DFT results

| crystal | space group | system | method | result | experiment |
|---|---|---|---|---|---|
| HfTaCuGeSi2S | P4/nmm | - | DFT-r2SCAN | area-averaged γ of the equilibrium crystal shape (ECS) 0.92 J/m²; proportion of the equilibrium particle surface occupied by the dominant facet type 60 %; Wulff shape flatness 3.4; elongation of the Wulff polyhedron 1; Wulff shape sphericity Ψ 0.74; nanoparticle formation energy (size 5 nm) -0.538 eV/atom | - |
| Ta9Au8C6 | No. 147 | - | DFT-r2SCAN | volume per atom 14.5 Å^3/atom | - |
| KGeBr3 | Pnma | - | DFT-HSE06 | volume per atom 32.0 Å^3/atom | - |
| Pt2SnSb | No. 59 | H interstitial (H(i)) | DFT-r2SCAN | binding energy of an extra hydrogen atom to the host lattice -0.97 eV; V(host + one H atom) − V(host) 5.0 Å³; net spin moment change of the simulation cell after inserting one hydrogen atom 0.00 μB | - |
| MgCdZn2Te4 | No. 121 | substitutional Sb on the Te site (Sb(Te)) | the study of a defect in HSE06 (in r²SCAN's lattice) | HSE06 donor ionization energy 2.08 eV; EA − E_VBM of the defect (HSE06) 0.61 eV; deepest defect level from the nearest band edge (HSE06) 0.61 eV | - |
| Sc13S16 | R-3m | - | DFT-r2SCAN | crystal density 3.17 g/cc; energy relative to competing phases 85 meV atom⁻¹; crystal binding energy relative to isolated atoms 5.56 eV/atom; total DOS at the Fermi energy 0.42 per eV per atom | - |
| K2Si4O9 | I-4 | - | DFT-r2SCAN | crystal density 2.12 g/cc; energy relative to competing phases 21 meV atom⁻¹; crystal binding energy relative to isolated atoms 5.88 eV/atom | K2Si4O9 (phase not stated): density 2.335 g/cm³ |
| sodium | No. 136 | - | DFT-r2SCAN | total magnetic moment per atom 0.00 μB per atom | - |